Computed values

## chlorine-passivated silicon (001) 2×1 surface with one buried Ge atom just under the reaction site, reaction H2(g) + Cl* → H* + HCl(g) (exchange with a surface group; the two bonds swap partners) at a surface Si atom, lateral cell area of 2.36 nm²
r2SCAN+rVV10 results
new H-Si bond length in the product: 1.49 Å

## otherwise bare Si(001)-(2×1), reaction SnH2* → SnH* + H* (decomposition of an adsorbed fragment; the group's H moves to a surface Si atom that is two bonds from its site) bridging the two atoms of one dimer (Si and Si), lateral cell area of 2.36 nm²
r2SCAN+rVV10 results
remark: the path was followed in a higher electronic state
new H-Si bond length in the product: 1.49 Å

## Si(001)-2×1 surface with a single subsurface P atom beneath the reactive site, otherwise clean, reaction SiH2Cl* → SiHCl* + H* (decomposition of an adsorbed fragment; the group's H moves to a surface Si atom that is three or more bonds from its site, and its Si atom bonds to a surface Si atom that is two bonds from its site) at the two atoms of one dimer (Si-SiH2Cl and Si-Cl), lateral cell area of 2.36 nm²
r2SCAN+rVV10 results
remark: a bare dimer is flat rather than buckled in some state; its electronic state is in doubt
new H-Si bond length in the product: 1.49 Å
bond distance of the new Si-Si bond in the product state: 2.42 Å

## 4H-SiC(0001) with H on all other sites, reaction BH2* → BH* + H* (decomposition of an adsorbed fragment; the group's H moves to a surface Si atom that is two bonds from its site) at two neighbouring top atoms (Si-BH2 and bare Si), lateral cell area of 0.98 nm²
r2SCAN+rVV10 results
new H-Si bond length in the product: 1.49 Å

## a-SiO2 with a surface OH coverage of 4.1 per nm², reaction C4H10O3P* + H2 → BuPO3H2 + H* at a full inhibitor layer of butylphosphonic acid (bound by BuPO3H2 + OH* → PC4H10O3* + H2O; 3.4 per nm²), slab cell with a surface area of 1.45 nm²
r2SCAN+rVV10 results
remark: one patch of a glass that a learned potential made; the slab has a lower form
newly formed H-Si bond length in the product: 1.46 Å

## amorphous Si3N4 with 4.3 NH2 and 4.3 NH per nm², reaction CH3O3S* + H2 → MeSO3H + H* at a full inhibitor layer of methanesulfonic acid (bound by MeSO3H + NH2* → CH3SO3* + NH3; 3.4 per nm²), 1.16 nm² cell
r2SCAN+rVV10 results
remark: its edge-sharing tetrahedra may be unusually reactive; one patch of a glass that a learned potential made; the slab has a lower form
newly formed H-Si bond length in the product: 1.48 Å